Q: What does PBEsol+D3(BJ) give for an atomically thin sheet of ordered In0.5Ga0.5S (bilayer, 180° twist, S on top of In) (remark: doubtful)?
A: The VBM depth below vacuum is 6.27 eV.

Task: estimate the PET-OMat-S+D3(BJ) (machine-learned potential) result for an atomically thin sheet of GaInSTe.
Answer: E_f -0.37 eV/atom

Task: estimate the GGA-PBE result for α-manganese sulfate.
Answer: E_f -1.43 eV/atom
Measurements on it find a formation enthalpy of -1065.2 kJ/mol (orthorhombic).

Q: What does GGA-PBE give for Cd3S2SeTeZn (Pm) (3/3 SL)?
A: The mean Se–neighbor distance (4 nearest neighbors) is 2.644 Å and the mean Te–neighbor distance (4 nearest neighbors) is 2.765 Å.

Q: What does GGA-PBEsol give for As4BiGa6Sb (Pmn2_1) (2/2 SL)?
A: The calculated E_gap is 0.00 eV.

Q: What does r²SCAN give for HfO4V (I-4m2) (remark: doubtful: it includes the strain energy of another functional's geometry)?
A: The E_f is -3.17 eV/atom.

Q: What does GW (G0W0 from PBEsol) give for Ba2F2BrCl (P4mm) (1 + 1 superlattice)?
A: The calculated E_gap is 7.49 eV.

Task: estimate the EAM (force field) result for CuFe2NiPt4 (P4/mmm) (1/1 SL) (remark: not the ground state).
Answer: bulk modulus B_0 207 GPa

Task: estimate the GGA-PBEsol result for CoCuNi (P3m1).
Answer: net magnetization 0.69 Bohr magnetons per atom

Task: estimate the PET-OMat-S (machine-learned potential) result for GaRe3 (I4/mmm).
Answer: E_f 0.28 eV/atom

Q: What does WC give for CHfW (P3m1)?
A: The calculated E_gap is 0.00 eV.

Task: estimate the LDA result for AlVSe2S2 (P2/m) (2 + 2 superlattice).
Answer: average DOS within approximately ±0.4 eV of the Fermi level 0.493 states/eV per atom and largest on-site spin moment 0.041 Bohr magnetons